Computed values

r²SCAN+rVV10 predicts that KAc2US6 (R3) has a m*_DOS (electrons) of 8.7 m₀, an effective density of states in the conduction band at 300 K of 6.5e+20 per cm³, an energy separation to the next conduction band of the same spin of 0.01 eV, a ΔE from CBM to opposite-spin CBM of 0.46 eV, a hole density-of-states effective mass of 24 m₀ and an effective DOS Nv (T = 300 K) of 3e+21 per cm³.
r²SCAN+rVV10 predicts that Ca7SeBr12 (R-3, #148) has a m*_DOS (electrons) of 2.0 m₀, an effective density of states in the conduction band at 300 K of 7.2e+19 per cm³, a CB1–CB2 separation of 0.27 eV, an effective mass of a hole (m*h) of 3.3 m₀, a hole density-of-states effective mass of 4.9 m₀ and an effective DOS Nv (T = 300 K) of 2.8e+20 per cm³.
r²SCAN+rVV10 predicts that Pb2GeI6 (R-3m, #166) has a m*_DOS (electrons) of 0.65 m₀, an effective density of states in the conduction band at 300 K of 1.3e+19 per cm³, a CB1–CB2 separation of 0.60 eV, an effective mass of a hole (m*h) of 1.9 m₀, a hole density-of-states effective mass of 1.7 m₀ and an effective DOS Nv (T = 300 K) of 5.5e+19 per cm³.
r²SCAN+rVV10 predicts that C14H14N2O2S (P-1, #2) has a m*_DOS (electrons) of 3.8 m₀, an effective density of states in the conduction band at 300 K of 1.9e+20 per cm³, a CB1–CB2 separation of 0.10 eV, an effective mass of a hole (m*h) of 8.9 m₀, a hole density-of-states effective mass of 11 m₀ and an effective DOS Nv (T = 300 K) of 9e+20 per cm³.
r²SCAN gives Mg2Nb2O7 (C2/m) a m*_DOS (electrons) of 2.5 m₀, an effective density of states in the conduction band at 300 K of 9.7e+19 per cm³, a CB1–CB2 separation of 0.54 eV, an effective mass of a hole (m*h) of 1.7 m₀, a hole density-of-states effective mass of 2.0 m₀ and an effective DOS Nv (T = 300 K) of 7.1e+19 per cm³.
r²SCAN predicts that Na2CeCu2S4 (C2/m) has a m*_DOS (electrons) of 27 m₀, an effective density of states in the conduction band at 300 K of 3.5e+21 per cm³, a CB1–CB2 separation of 0.00 eV, an effective mass of a hole (m*h) of 1.4 m₀, a hole density-of-states effective mass of 4.0 m₀ and an effective DOS Nv (T = 300 K) of 2e+20 per cm³.
r²SCAN+rVV10 predicts that LiBa2GaSe4 (P2_1/m, #11) has a m*_DOS (electrons) of 0.46 m₀, an effective density of states in the conduction band at 300 K of 7.9e+18 per cm³, a CB1–CB2 separation of 0.17 eV, an effective mass of a hole (m*h) of 0.65 m₀, a hole density-of-states effective mass of 1.2 m₀ and an effective DOS Nv (T = 300 K) of 3.4e+19 per cm³.
r²SCAN predicts that Ra2ZrSnO6 (Fm-3m, #225) has a m*_DOS (electrons) of 0.95 m₀, an effective density of states in the conduction band at 300 K of 2.3e+19 per cm³, a CB1–CB2 separation of 0.69 eV, an effective mass of a hole (m*h) of 2.3 m₀, a hole density-of-states effective mass of 9.7 m₀ and an effective DOS Nv (T = 300 K) of 7.6e+20 per cm³.
r²SCAN+U gives TiV3O9 (Cc) a m*_DOS (electrons) of 0.72 m₀, an effective density of states in the conduction band at 300 K of 1.5e+19 per cm³, an energy separation to the next conduction band of the same spin of 0.54 eV, a ΔE from CBM to opposite-spin CBM of 0.28 eV, an effective mass of a hole (m*h) of 6.3 m₀ and a hole density-of-states effective mass of 6.0 m₀.
r²SCAN gives SrPd(PO4)2 (C2/c) a m*_DOS (electrons) of 5.4 m₀, an effective density of states in the conduction band at 300 K of 3.1e+20 per cm³, a CB1–CB2 separation of 0.00 eV, an effective mass of a hole (m*h) of 4.2 m₀, a hole density-of-states effective mass of 6.9 m₀ and an effective DOS Nv (T = 300 K) of 4.6e+20 per cm³.
r²SCAN+U gives Na2Ni(SeO3)2 (P-3, #147) a m*_DOS (electrons) of 7.9 m₀, an effective density of states in the conduction band at 300 K of 5.6e+20 per cm³, an energy separation to the next conduction band of the same spin of 0.08 eV, an effective mass of a hole (m*h) of 4.1 m₀, a hole density-of-states effective mass of 5.6 m₀ and an effective DOS Nv (T = 300 K) of 3.4e+20 per cm³.
r²SCAN predicts that NaLi2BO3 (P2_1/c, #14) has a m*_DOS (electrons) of 0.67 m₀, an effective density of states in the conduction band at 300 K of 1.4e+19 per cm³, a CB1–CB2 separation of 0.75 eV, an effective mass of a hole (m*h) of 14 m₀, a hole density-of-states effective mass of 17 m₀ and an effective DOS Nv (T = 300 K) of 1.8e+21 per cm³.
r²SCAN+rVV10 predicts that C14H13BrClN3O3 (P-1, #2) has a m*_DOS (electrons) of 7.9 m₀, an effective density of states in the conduction band at 300 K of 5.6e+20 per cm³, a CB1–CB2 separation of 0.21 eV, an effective mass of a hole (m*h) of 8.2 m₀, a hole density-of-states effective mass of 6.2 m₀ and an effective DOS Nv (T = 300 K) of 3.8e+20 per cm³.
r²SCAN gives PbAlO(AsO4) (C2/c, #15) a m*_DOS (electrons) of 2.8 m₀, an effective density of states in the conduction band at 300 K of 1.2e+20 per cm³, a CB1–CB2 separation of 0.44 eV, an effective mass of a hole (m*h) of 1.4 m₀, a hole density-of-states effective mass of 1.7 m₀ and an effective DOS Nv (T = 300 K) of 5.7e+19 per cm³.
r²SCAN gives Sr2CaAl2P4 (C2/m, #12) a m*_DOS (electrons) of 0.49 m₀, an effective density of states in the conduction band at 300 K of 8.6e+18 per cm³, a CB1–CB2 separation of 1.24 eV, an effective mass of a hole (m*h) of 0.65 m₀, a hole density-of-states effective mass of 1.2 m₀ and an effective DOS Nv (T = 300 K) of 3.1e+19 per cm³.
r²SCAN+rVV10 gives Rb(H2S)(SH) (P-1, #2) a m*_DOS (electrons) of 0.38 m₀, an effective density of states in the conduction band at 300 K of 5.9e+18 per cm³, a CB1–CB2 separation of 0.56 eV, an effective mass of a hole (m*h) of 4.3 m₀, a hole density-of-states effective mass of 8.7 m₀ and an effective DOS Nv (T = 300 K) of 6.4e+20 per cm³.
r²SCAN+rVV10 predicts that C22H32N12O10Zn (P-1, #2) has a m*_DOS (electrons) of 18 m₀, an effective density of states in the conduction band at 300 K of 1.9e+21 per cm³, a CB1–CB2 separation of 0.56 eV, an effective mass of a hole (m*h) of 10 m₀, a hole density-of-states effective mass of 6.8 m₀ and an effective DOS Nv (T = 300 K) of 4.5e+20 per cm³.
r²SCAN+U gives RbCdVF6 (Imma, #74) a m*_DOS (electrons) of 24 m₀, an effective density of states in the conduction band at 300 K of 2.9e+21 per cm³, an energy separation to the next conduction band of the same spin of 0.00 eV, an effective mass of a hole (m*h) of 7.4 m₀, a hole density-of-states effective mass of 7.8 m₀ and an effective DOS Nv (T = 300 K) of 5.5e+20 per cm³.
r²SCAN gives Sr5Ru4O15 (P-3c1, #165) a m*_DOS (electrons) of 11 m₀, an effective density of states in the conduction band at 300 K of 9.8e+20 per cm³, an energy separation to the next conduction band of the same spin of 0.00 eV, an effective mass of a hole (m*h) of 4.5 m₀, a hole density-of-states effective mass of 8.0 m₀ and an effective DOS Nv (T = 300 K) of 5.7e+20 per cm³.
r²SCAN+rVV10 gives C17H15ClO2S (P-1, #2) a m*_DOS (electrons) of 3.6 m₀, an effective density of states in the conduction band at 300 K of 1.7e+20 per cm³, a CB1–CB2 separation of 0.08 eV, an effective mass of a hole (m*h) of 11 m₀, a hole density-of-states effective mass of 6.7 m₀ and an effective DOS Nv (T = 300 K) of 4.3e+20 per cm³.
r²SCAN+U gives SrMgNi(PO4)2 (P-1, #2) a m*_DOS (electrons) of 17 m₀, an effective density of states in the conduction band at 300 K of 1.8e+21 per cm³, an energy separation to the next conduction band of the same spin of 0.10 eV, an effective mass of a hole (m*h) of 11 m₀, a hole density-of-states effective mass of 8.8 m₀ and an effective DOS Nv (T = 300 K) of 6.6e+20 per cm³.
r²SCAN gives CuZn3W4O16 (P2, #3) a m*_DOS (electrons) of 3.0 m₀, an effective density of states in the conduction band at 300 K of 1.3e+20 per cm³, an energy separation to the next conduction band of the same spin of 1.64 eV, a ΔE from CBM to opposite-spin CBM of 1.67 eV, an effective mass of a hole (m*h) of 5.8 m₀ and a hole density-of-states effective mass of 3.2 m₀.
r²SCAN+rVV10 predicts that C12H13ClN2O (Pmn2_1, #31) has a m*_DOS (electrons) of 9.5 m₀, an effective density of states in the conduction band at 300 K of 7.3e+20 per cm³, a CB1–CB2 separation of 0.00 eV, an effective mass of a hole (m*h) of 3.4 m₀, a hole density-of-states effective mass of 7.6 m₀ and an effective DOS Nv (T = 300 K) of 5.2e+20 per cm³.
r²SCAN predicts that Nb2FePdSn2 (I-42d, #122) has a m*_DOS (electrons) of 1.7 m₀, an effective density of states in the conduction band at 300 K of 5.6e+19 per cm³, a CB1–CB2 separation of 0.00 eV, an effective mass of a hole (m*h) of 1.6 m₀, a hole density-of-states effective mass of 5.8 m₀ and an effective DOS Nv (T = 300 K) of 3.5e+20 per cm³.